When Cd3O(OH)4 (R-3m) is calculated with vdW-DF-cx, the calculated density is 5.68 g/cm³ and the energy relative to competing phases is 20 meV atom⁻¹.

When Pt7TeO16 (C2/m) is calculated with r2SCAN, the theoretical VBM–CBM gap is 0.00 eV.

We ran r2SCAN+rVV10 on the copper scandium sulfide CuScS2 (P2/m) and found that its net magnetization is 0.00 μ_B/atom.

We ran DD-r2SCANH with spin-orbit coupling on the copper magnesium scandium selenide Cu3MgScSe4 (P-43m) and found that its DD-r²SCANH direct–fundamental gap difference E_g,dir − E_g is 0.00 eV.

When the (102) surface of zirconium vanadium phosphide ZrVP (Pnma) is calculated with r2SCAN, the surface formation energy is 2.37 J m⁻².

When the Re-Mn-Ir compound ReMn2Ir3 (P4/mmm) is calculated with r2SCAN, the formation energy from the elements is -0.39 eV atom⁻¹.

We ran r2SCAN on K2Pd3Ga (P63/mmc) and found that its average volume per atom is 20.3 Å3/atom.

When LaBiO2Te (I4mm) is calculated with r2SCAN+D4, the average volume per atom is 21.1 Å3/atom.

We ran r2SCAN on the Nd-Cu-Al compound Nd3CuAl5 (P-3m1) (remark: 4f moments left out) and found that its net magnetization is 0.00 μ_B/atom.

We ran LDA on the lanthanum niobium nitride La3Nb2N6 (I4/mmm) and found that its formation energy from the elements is -1.63 eV atom⁻¹.

When the neutral OV center in 3C-SiC under (+2, +2, −1)% strain is calculated with VASP (PBE, k-mesh), the ZPL energy is 0.8962 eV, the Huang-Rhys factor S is 0.915 and the Stark dipole Δμ_z is -1.15 D.

We ran r2SCAN on Na2SbF5 (P1) and found that its net magnetization is 0.00 μ_B/atom.

We ran HSE06 on the lanthanum cadmium phosphide LaCd3P3 (P6_3/mmc) and found that its theoretical min. direct gap is 1.59 eV.

We ran r2SCAN+rVV10 on La2SbO2 (I4/mmm) and found that its calculated density is 6.30 g/cm³, its cohesion energy is 6.38 eV atom⁻¹ and its N(E_F) is 0.17 per eV per atom.

When the sodium calcium tantalum oxide Na3CaTaO5 (P-1) is calculated with r2SCAN, the net magnetization is 0.00 μ_B/atom.

We ran r2SCAN+rVV10 on the Pt-Bi compound Pt11Bi (C2/m) and found that its net magnetization is 0.00 μ_B/atom.

When BaPd4Cd (Cmmm) is calculated with r2SCAN, the calculated density is 9.22 g/cm³, the energy relative to competing phases is 1 meV atom⁻¹, the cohesion energy is 3.76 eV atom⁻¹ and the N(E_F) is 0.44 per eV per atom.

When ZnO, doped with 10^16.65 cm⁻³ Li and 10^16 cm⁻³ Bi, grown at 1300 °C with anion share 1 is calculated with our DFT code (r2SCAN), the electron chemical potential at 300 K is 0.200 eV, the acceptor ionization energy is 0.234 eV, the log₁₀ of the concentration of compensating charges in cm⁻³ is 16, the log10 of the solid solubility limit in atoms/cm³ is 21.14 and the chemical potential excess over saturation is -0.123 eV.

We ran DD-RSH-CAM with spin-orbit coupling on the thallium beryllium chloride Tl2BeCl4 (Pnma) and found that its theoretical difference between the lowest direct and fundamental band gaps (E_dir − E_g) in DD-RSH-CAM is 0.04 eV.

When CuI (F-43m) is measured, the electron affinity is 3 eV and the ionisation energy is 5.2 eV. We ran r2SCAN+rVV10 on the (100) surface of γ-CuI (F-43m) and found that its E_vac − E_CBM (semilocal DFT) is 3.48 eV and its semilocal ionization energy is 5.18 eV.

When the (001) surface of AgXeI (P4/nmm) is calculated with r2SCAN+D4, the surface formation energy is 0.05 J m⁻².

When Ba2Cu3TaO6 (P63/mcm) is calculated with r2SCAN, the net magnetization is 0.00 μ_B/atom.

We ran r2SCAN+rVV10 on B2 LiMg (Pm-3m) (face: (1 0 0)) and found that its weighted surface energy γ̄ (Wulff shape) is 0.79 J m⁻², its dominant facet family's share of the equilibrium crystal shape (ECS) area is 45 %, its flatness of the equilibrium crystal shape is 1, its elongation of the crystal's equilibrium form is 1, its sphericity Ψ of the equilibrium particle shape is 0.97 and its ΔE_f (5 nm particle) is 0.071 eV atom⁻¹.

We ran PET-MAD, by classical dynamics on cubic BaSnO3 (Pm-3m) (element: O, temperature: 1200, vacancies: 2) (remark: an upper limit) and found that its log₁₀ of the oxygen self-diffusion coefficient (or its upper limit) from molecular dynamics with a universal machine-learning potential at 1200 K with 2% of O sites vacant is -7.43 cm²/s and its log₁₀ of the MD-simulated 1200 K O ionic conductivity σ (O vacancy fraction 2%, universal MLIP, may be an upper limit) is -1.92 S/cm.

We ran BEEF-vdW on the La-Cu-Al compound LaCu4Al (Cmmm) and found that its formation energy from the elements is -0.29 eV atom⁻¹.

We ran r2SCAN+rVV10 on K2SiP2 (Ibam) and found that its average volume per atom is 26.6 Å3/atom.

We ran our DFT code (PBEsol) on Al2O3: the α-Al2O3(0001) surface with 2 Cl and 2 H added, and 1 O removed, structure c59888 and found that its energy referenced to the starting point is -0.26 eV.

We ran PBE on the palladium Σ5(310) tilt boundary with boron as a segregated impurity and found that its grain boundary energy is 0.733 J m⁻², its strengthening/embrittling energy (positive if embrittling) is -0.296 eV per solute, its E_seg of the least bound solute is -0.235 eV and its GB expansion is 0.594 Å.

We ran r2SCAN on the sodium barium actinium oxide Na3BaAcO4 (P1) and found that its average volume per atom is 17.9 Å3/atom.

We ran r2SCAN+rVV10 on the rubidium scandium telluride RbScTe2 (R-3m) and found that its calculated density is 4.76 g/cm³, its energy relative to competing phases is -58 meV atom⁻¹ and its cohesion energy is 3.99 eV atom⁻¹.

We ran LDA on the potassium rhodium phosphide KRhP (P4/nmm) (compare: mixture) and found that its volume V calculated within the local density approximation (LDA) is 24.79 Å3/atom and its LDA formation energy is -0.684 eV atom⁻¹.

We ran r2SCAN+rVV10 on the (0001) surface of La-Cu-Pb compound LaCuPb (P6_3/mmc) and found that its work function φ is 2.13 eV.